With r2SCAN+D4, we obtain for the (001) facet of orthorhombic Ag2S (silver sulfide) (P2_12_12_1) (d_slab = 10.6 Å) (remark: doubtful: it includes the strain energy of another functional's geometry) a surface energy γ of 0.6 J/m².

With PBEsol, we obtain for the (100) facet of tetragonal ZnLaPO (P4/nmm) (d_slab = 6.0 Å) a surface energy γ of 1.1 J/m².

Calculations on the (10-10) facet of rhombohedral PdNiCu2 intermetallic (R-3m) (d_slab = 6.7 Å) with EAM (force field) yield a surface energy γ of 1.7 J/m².

With rigid-ion Morse (force field), we obtain for the (11-20) facet of rhombohedral CaGeO3 (R-3) (d_slab = 5.2 Å) a surface energy γ of 1.3 J/m².

With HSE06, we obtain for the (11-20) facet of trigonal WNbSi2C4 (P3m1) (d_slab = 4.7 Å) (remark: doubtful: it includes the strain energy of another functional's geometry) a surface energy γ of 2.0 J/m².

Calculations on the (001) facet of monoclinic Sr3Au2Ge2 (strontium gold germanide) (C2/m) (d_slab = 21.7 Å) with optPBE-vdW (remark: doubtful: it includes the strain energy of another functional's geometry) yield a surface energy γ of 0.8 J/m².

Calculations on the (10-11) facet of rhombohedral Pt7Ag6 intermetallic (R-3m) (d_slab = 13.5 Å) with r2SCAN+SOC (remark: doubtful: it includes the strain energy of another functional's geometry) yield a surface energy γ of 1.4 J/m².

Calculations on the (001) facet of orthorhombic KCuS (potassium copper sulfide) (Pnma) (d_slab = 15.5 Å) with PBEsol+D3 (remark: doubtful: it includes the strain energy of another functional's geometry) yield a surface energy γ of 0.5 J/m².

Calculations on the (100) facet of tetragonal BaCrS2 (barium chromium sulfide) (P4/nmm) (d_slab = 11.4 Å) with r2SCAN+rVV10 yield a surface energy γ of 0.8 J/m².

Calculations on the (11-20) surface of B3P2As (P3m1) (4.9 Å film) with SCAN+rVV10 (remark: doubtful: it includes the strain energy of another functional's geometry) yield a surface energy γ of 2.1 J/m².

Calculations on the (001) surface of Rb2K2OBr2 (I4/mmm) (8.6 Å film) with r2SCAN+D4 yield a surface energy γ of 0.1 J/m².

Calculations on the (100) facet of tetragonal Hf2CN (P4/nmm) (d_slab = 6.4 Å) with HSE03+SOC (remark: doubtful: it includes the strain energy of another functional's geometry) yield a surface energy γ of 3.5 J/m².

Calculations on the (001) facet of monoclinic HfZr2Cr2N5 (hafnium zirconium chromium nitride) (C2/m) (d_slab = 9.8 Å) with r2SCAN (remark: doubtful) yield a surface energy γ of 1.6 J/m².

With r2SCAN, we obtain for the (001) facet of cubic CoAl12 intermetallic (Im-3) (d_slab = 11.1 Å) a surface energy γ of 1.1 J/m².

Calculations on the (110) facet of tetragonal La5Ag3 intermetallic (P4/mmm) (d_slab = 8.0 Å) with MACE-MPA-0 (machine-learned potential) yield a surface energy γ of 0.7 J/m².

With PBEsol, we obtain for the (110) surface of Ca2Bi3 (C2/m) (12.0 Å film) a surface energy γ of 0.5 J/m².

Calculations on the (010) surface of Zr2AlSi2 (C2/c) (7.8 Å film) with rMS-RPBEl (remark: doubtful: it includes the strain energy of another functional's geometry) yield a surface energy γ of 1.7 J/m².

With HISS, we obtain for the (110) facet of orthorhombic Mg3Gd2Ni2 intermetallic (Cmmm) (d_slab = 7.6 Å) (remark: doubtful: it includes the strain energy of another functional's geometry) a surface energy γ of 1.1 J/m².

Calculations on the (110) surface of AuAgIn (I4mm) (9.0 Å film) with HISS (remark: doubtful: it includes the strain energy of another functional's geometry) yield a surface energy γ of 0.6 J/m².

With HSE06, we obtain for the (100) surface of LaFe2PN (Cmcm) (7.5 Å film) (remark: doubtful: it includes the strain energy of another functional's geometry) a surface energy γ of 1.6 J/m².

With LDA, we obtain for the (111) facet of cubic Ni3Sb (nickel antimonide) (Pm-3m) (d_slab = 4.2 Å) (remark: doubtful: it includes the strain energy of another functional's geometry) a surface energy γ of 1.5 J/m².

With optB88-vdW, we obtain for the (100) surface of Y2IrSi2 (P4/mbm) (9.7 Å film) (remark: doubtful: it includes the strain energy of another functional's geometry) a surface energy γ of 1.7 J/m².

Calculations on the (010) facet of orthorhombic Cs2LiSb (cesium lithium antimonide) (Cmcm) (d_slab = 8.7 Å) with HISS (remark: doubtful: it includes the strain energy of another functional's geometry) yield a surface energy γ of 0.3 J/m².

Calculations on the (11-20) surface of Hf4AuSnN2 (P-6m2) (4.8 Å film) with optPBE-vdW (remark: doubtful: it includes the strain energy of another functional's geometry) yield a surface energy γ of 1.7 J/m².

With r2SCAN, we obtain for the (11-20) facet of hexagonal CsY2TlSe4 (cesium yttrium thallium selenide) (P-6m2) (d_slab = 6.2 Å) a surface energy γ of 0.6 J/m².

With mBEEF, we obtain for the (100) surface of ZrMnPt2 (I4/mmm) (6.0 Å film) (remark: doubtful: it includes the strain energy of another functional's geometry) a surface energy γ of 1.7 J/m².

Calculations on the (110) facet of monoclinic HfO2 (d_slab = 7.2 Å) with HSE12 (remark: doubtful: it includes the strain energy of another functional's geometry) yield a surface energy γ of 1.5 J/m².

Calculations on the (100) facet of tetragonal In2CuPSe2 (I-4m2) (d_slab = 6.2 Å) with LDA (remark: doubtful: it includes the strain energy of another functional's geometry) yield a surface energy γ of 0.7 J/m².

With r2SCAN+D3(BJ), we obtain for the (11-20) facet of trigonal Ga2In2AsSb3 (P3m1) (d_slab = 8.8 Å) a surface energy γ of 0.4 J/m².

With EAM (force field), we obtain for the (101) facet of tetragonal Ti5CuAl4 intermetallic (P4/mmm) (d_slab = 5.5 Å) a surface energy γ of 1.3 J/m².

Calculations on the (010) facet of monoclinic La2YScO6 (lanthanum yttrium scandium oxide) (P2_1/c) (d_slab = 8.9 Å) with SevenNet-0 (machine-learned potential) yield a surface energy γ of 0.9 J/m².

With r2SCAN, we obtain for the (100) facet of tetragonal RbNa2NiO2 (rubidium sodium nickel oxide) (I4/mmm) (d_slab = 9.3 Å) (remark: doubtful: the reference from which the result counts may be unsound) a surface energy γ of 0.3 J/m².